First-principles data

the gas-phase reaction Ca(nacnac)2 → Ca(nacnac) + nacnac (nacnac: N,N'-dimethyl-2,4-pentanediiminato) was studied in PBE0-D3(BJ), where its Ca-N bond distance to the departing ligand in the reactant complex equals 2.319 Å, its total Wiberg-Mayer bond order to the leaving ligand equals 0.36, its total Bader charge of the departing ligand in the reactant complex equals -0.79 e and its electronic bond dissociation energy without fragment relaxation equals 461 kJ mol⁻¹.